Task: estimate the r2SCAN+rVV10 result for a monoclinic HfNbS4(0 0 1) slab [P2/m].
Answer: E_vac − E_F 5.51 eV

Task: estimate the r2SCAN+rVV10 result for hexagonal MgZnBeTe3 [P61].
Answer: formation energy -0.64 eV per atom

Task: estimate the r2SCAN meta-GGA result for La3AsTe3 [P213].
Answer: calculated density 6.62 g/cm^3, ΔE vs. competing phases 32 meV atom⁻¹ and cohesive energy per atom 4.91 eV per atom

Q: What does the study of a defect in HSE06 (with r2SCAN's lattice and size correction) give for La on Ca's site in Ca3PN [Pnma]?
A: The La donor level below the conduction band minimum (HSE06) is 0.07 eV and the HSE06 ionization energy of the deepest defect level, measured from the nearer band edge is 0.07 eV.

Task: estimate the r2SCAN meta-GGA result for cubic HfW2O8 [P213].
Answer: shear modulus of elasticity 34 GPa and Young's modulus of elasticity 93 GPa

Q: What does r2SCAN meta-GGA give for Co2RhPt [P2/m]?
A: The mean atomic volume is 13.0 Å³/atom.

Task: estimate the vdW-DF-cx result for Rb2KRh2I9 [P-3m1].
Answer: formation energy -0.78 eV per atom

Q: What does r2SCAN meta-GGA give for rhombohedral ZrAl12 [R-3]?
A: The mean atomic volume is 16.6 Å³/atom.

Q: What does r2SCAN+rVV10 give for rhombohedral Ca3La2Ni7 [R3m] (remark: the magnetic order is undecided)?
A: The largest atomic magnetic moment is 0.38 μB, the volume magnetization μ_0M is 0.04 T and the unsigned degree of spin polarisation at E_F is 35 %.

Task: estimate the r2SCAN meta-GGA result for orthorhombic HfGe4O10 [Pbcn].
Answer: calculated density 7.25 g/cm^3, ΔE vs. competing phases 36 meV atom⁻¹ and cohesive energy per atom 5.51 eV per atom

Task: estimate the derived from HSE06, and from the study of self-trapping (r2SCAN+rVV10, with the carrier's self-interaction removed) result for monoclinic SrO2·8H2O [P2/c].
Answer: calculated energy gap minus the level depth of the self-trapped hole polaron 2.06 eV

Q: What does r2SCAN meta-GGA give for trigonal NaAg2Te2 [P-3m1]?
A: The mean atomic volume is 27.5 Å³/atom.

Q: What does r2SCAN+rVV10 give for rhombohedral AsS3 [R-3c]?
A: The total magnetic moment per atom is 0.00 μB/atom.

Task: estimate the r2SCAN meta-GGA result for an orthorhombic Nb2S3(1 0 0) slab [Pnma].
Answer: γ_surf 0.06 J/m^2

Task: estimate the DFT (PBEsol) result for the (110) surface of TiGe2O6 [C2/c].
Answer: VBM depth below vacuum 7.60 eV

Task: estimate the r2SCAN+rVV10 result for trigonal Pb7EuTh8Cl48 [P-3].
Answer: incompressibility 20 GPa

Task: estimate the r2SCAN+rVV10 result for an orthorhombic SiCl2(2 1 0) slab [Cmcm].
Answer: VBM depth below vacuum 6.22 eV

Q: What does r2SCAN meta-GGA give for W3Pt2C2 [P63/mmc]?
A: The calculated density is 18.12 g/cm^3, the ΔE vs. competing phases is 68 meV atom⁻¹, the cohesive energy per atom is 7.40 eV per atom and the density of states at the Fermi level is 0.43 per eV per atom.

Q: What does r2SCAN meta-GGA give for an orthorhombic TiSbTe(0 1 1) slab [Immm]?
A: The γ_surf is 0.40 J/m^2.

Task: estimate the HSE06 hybrid DFT result for tetragonal Cs2MgZnAs2 [P-4m2].
Answer: calculated lowest direct bandgap 1.24 eV and calculated electronic band gap E_g with SOC included 1.09 eV

Q: What does r2SCAN meta-GGA give for the (100) surface of RaNiC2 [P4/nmm]?
A: The adsorption energy of intact H2 (r²SCAN) is -0.11 eV.

Task: estimate the r2SCAN meta-GGA result for hexagonal Tb2Ir3Si [P63/mmc].
Answer: calculated density 14.76 g/cm^3, ΔE vs. competing phases 26 meV atom⁻¹ and density of states at the Fermi level 0.55 per eV per atom

Q: What does r2SCAN meta-GGA give for a tetragonal Hf3SiO8(0 0 1) slab [I-42m]?
A: The γ_surf is 1.43 J/m^2.

Task: estimate the r2SCAN+rVV10 result for Ta2W3Mo2As2 [I4/mmm].
Answer: total magnetic moment per atom 0.00 μB/atom

Q: What does r2SCAN meta-GGA give for the (101) surface of MnNi2Pt3 [P4/mmm]?
A: The γ_surf is 2.29 J/m^2.

Task: estimate the RPBE result for the (20-1) surface of Ba3CuAg [C2/m].
Answer: RPBE adsorption energy of N -0.36 eV

Task: estimate the r2SCAN+rVV10 result for monoclinic K3InSb2 [P21/c].
Answer: calculated E_g 0.69 eV

Q: What does r2SCAN meta-GGA give for cubic CaPtTe [F-43m]?
A: The total magnetic moment per atom is 0.00 μB/atom.

Q: What does r2SCAN meta-GGA give for monoclinic Tm6Ta5C11 [C2/m]?
A: The formation energy is -0.69 eV per atom.

Q: What does r2SCAN+rVV10 give for monoclinic In3Al7Sb10 [Cm]?
A: The mean atomic volume is 30.7 Å³/atom.

Q: What does r2SCAN meta-GGA give for trigonal Ge3SbTe2 [P3m1]?
A: The total magnetic moment per atom is 0.00 μB/atom.

Q: What does r2SCAN meta-GGA give for Rb3CuF6 [P21/c]?
A: The total magnetic moment per atom is 0.00 μB/atom.